First-principles data

Q: What does LAK ΔSCF on r²SCAN geometries give for a Zn atom (neighbours O at 1.90, 1.91 and 1.97 Å; H at 1.78 Å; nearest metal Zn at 2.78 Å; 1.78 Å from the defect) at an O vacancy holding one H (charge +1; as H on metal; the missing O was bonded to 1 In and 3 Zn; nearest metals Zn at 1.9 Å, In at 1.9 Å, Zn at 2.0 Å, Zn at 3.1 Å and Zn at 3.2 Å) in InGaZnO₄ in a low-density amorphous state at 4.75 g/cm³ (remark: not checked against measurements; a learned potential made the glass; without the cell's charged background, about 0.2 eV higher per unit of positive charge)?
A: The Zn 2p XPS binding energy shift vs. the mean over Zn atoms in the defect-free film is -0.03 eV.